DFT results

| Crystal | Functional | Remark | Energy of reaction with all species adsorbed separately [eV] |
|---|---|---|---|
| the reaction SiBrCl2* → SiCl2* + Br* on Si-terminated HfSi(210) (axes b < c < a) | r²SCAN+rVV10//rev-vdW-DF2 | not checked against measurements | -0.27 |
| the reaction HCHO* → CH2* + O* on Al-terminated NiAl(100) | optB88-vdW//rev-vdW-DF2 | not checked against measurements | -1.47 |
| decomposition Al(CH₃)I* → AlI* + CH₃* on θ-CuAl₂(101) with Al/Cu termination | optB88-vdW//rev-vdW-DF2 | this method puts whole depositions too far uphill | 0.21 |
| CH₂NH* dissociating to CH₂N* + H* on Al/Cu-terminated η2-CuAl(001) (b < c < a) | RPBE//rev-vdW-DF2 | not checked against measurements | 0.44 |